r²SCAN with HSE06 band edges gives interstitial H in Ag2BiO3 (space group Pnn2) (in equilibrium with the phases into which the crystal would decompose) a ΔHf (EF = E_VBM + Eg/2) of 0.60 eV. r2SCAN gives the (0001) surface of TiPdAl (space group P63/mmc) (ending in half a plane of Ti over PdAl) an average surface energy of 1.58 J/m² and a mean direction-averaged surface stress (tensile positive) of 1.0 N/m. r²SCAN+rVV10 predicts that MnF5 (space group P21) has a magnetisation μ0M of 0.32 T. r²SCAN with HSE06 band edges gives P on Ga's site in Sr3Ga2P4 (space group C2/c) (remark: further charges may be stable) an emission FWHM at room temperature for electron capture in charge state +2 of 0.37 eV. r²SCAN with HSE06 band edges gives H_{i} in orthorhombic gallium(III) sulfide (Ga2S3) (space group Imm2) an E(+/-) - E_VBM of 1.86 eV and an E_CBM - E(+/-) of 0.72 eV. r²SCAN+rVV10 gives a random solid solution of GaInSb (37.8% Ga) (space group F-43m) an enthalpy of formation of -0.19 eV/atom. r²SCAN with HSE06 band edges gives Cr on Zr's site in Cs2ZrF6 (space group P-3m1) a number of unpaired electrons in the +2 charge state of 0.00, a number of unpaired electrons in the +1 charge state of 1, a number of unpaired electrons in the 0 charge state of 2, a number of unpaired electrons in the -1 charge state of 3 and a number of unpaired electrons in the -2 charge state of 4. HSE06 gives migration of the magnesium interstitial in corundum alumina (space group R-3c) (charge state +2) a migration barrier in all three dimensions of 2.51 eV. r²SCAN with HSE06 band edges gives Ga_{Sn} in tetragonal Nb-Ni-Ru-Sn compound Nb2NiRuSn2 (space group I-42d) (in the growth that favours it most) a formation energy at the VBM for charge state 0 of 1.23 eV and a formation energy at the VBM for charge state -1 of 1.23 eV. r2SCAN gives the (001) surface plane of orthorhombic ordered Hf1.5Zr0.5Ga (space group Fmm2) (terminated by Hf over 2 Ga) a work function of 3.50 eV. HSE06 predicts that the Va_{Si}-Al_{Si} associate in 4H-silicon carbide (remark: Al_Si–v_Si(-1) can rearrange into a lower defect; Al_Si–v_Si can rearrange into a lower defect; v_Si can rearrange into a lower defect) has a binding energy Eb for Al_{Si}′ + Va_{Si}^× → (Al_{Si}-Va_{Si})′ (positive if bound) of -0.14 eV. HSE06 predicts that the Si_{Al}-Hf_{Al} associate in rhombohedral lanthanum aluminate (space group R-3c) has a net spin moment at charge +2 of 0 μB. r²SCAN with HSE06 band edges predicts that Si_{i} in zinc-blende Ge0.5Si0.5 (space group F-43m) has a ZPL for capture of a valence-band hole (initial charge state +1) of 0.58 eV, a dFC (hole capture, initial charge state +1) of 0.07 eV, a peak photon energy emitted if hole capture by the +1 charge state is radiative of 0.51 eV and a FWHM at room temperature of the luminescence from hole capture by a centre of charge +1 of 0.14 eV. r²SCAN+rVV10 with HSE06 band edges gives Pr_{Ca} in monoclinic Ca2Sb2S5 (space group P21/c) (site 4e at 0.33 0.23 0.17) (remark: further charges may be stable) a number of unpaired non-4f electrons (q = +1) of 0.00 and a number of unpaired non-4f electrons (q = 0) of 1. HSE06 gives the (11-1) surface plane of monoclinic C12H10MgO5S (space group C2/c) (terminated by H (out of CH3) over H, half a layer of H, C, O, CO, CH2 (out of CH3) and MgH3, from the bulk band edges) an electron affinity (EA) of 1.42 eV. r2SCAN gives the (0001) surface of CeNiAs (space group P-6m2) (ending in half a plane of Ce over NiAs) an outward relaxation of surface Ce atoms relative to the slab center of -0.36 Å. r2SCAN predicts that the (100) surface plane of triclinic strontium diselenite (SrSe2O5) (space group P-1) (terminated by O over O and 2 Se) has an outward relaxation of surface O atoms relative to the slab center of 0.04 Å. HSE06 predicts that N_{S} in hexagonal La3AgSiS7 (space group P63) (site 6c at 0.12 0.59 0.77) has an E(+/-) - E_VBM of 0.94 eV and an E_CBM - E(+/-) of 1.86 eV. r2SCAN gives the (100) surface of GdCu4In (space group F-43m) (ending in Gd over 2 Cu and, on the other side, ending in 2 Cu over In) an average surface energy of 1.57 J/m² and a mean direction-averaged surface stress (tensile positive) of 2.5 N/m. r²SCAN with HSE06 band edges predicts that cubic zirconium tungstate (space group P213) (remark: only lower bounds) has an n-type pinning energy below the conduction band minimum of 0.83 eV. r²SCAN with HSE06 band edges gives F on O's site in zircon-type ScAsO4 (space group I41/amd) a FWHM at room temperature of the luminescence from hole capture by a centre of charge -1 of 0.74 eV. r2SCAN predicts that the (100) surface plane of cubic barium cerium platinum oxide Ba2CePtO6 (space group Fm-3m) (terminated by O over 2 Ba, from the bulk band edges) has an E_vac − E_VBM of 3.27 eV. r²SCAN with HSE06 band edges gives Ag on Cd's site in Ag2CdSiS4 (space group Pmn21) (in the growth that favours it most) (remark: further charges may be stable) a ΔHf (EF = E_VBM + Eg/2) of -0.27 eV. r²SCAN with HSE06 band edges gives Cr_{Ge} in calcium metagermanate garnet (site 4a at 0 0.25 0.12) (remark: further charges may be stable) a number of unpaired electrons in the +2 charge state of 0.00, a number of unpaired electrons in the +1 charge state of 1 and a number of unpaired electrons in the 0 charge state of 2.